Computed values

r2SCAN ΔSCF on r2SCAN+rVV10 geometries predicts that a C atom (bonded to H and 2 C; one of 3 alike) of intact adsorbed MgCp2 on amorphous Al2O3 surface at a coverage of 7.2 F atoms per nm² (0.90 nm⁻² coverage) (remark: its lab check passed, but had no case like this; one small patch, and a learned potential made the glass; the surface is metastable, as it has a lower form; partly dissociated, with a bond stretched by over 18%; a bond of the surface opens) has a C 1s binding energy (referenced to the vacuum level of the adsorbate-free surface, calibrated to one measured line) of 290.73 eV.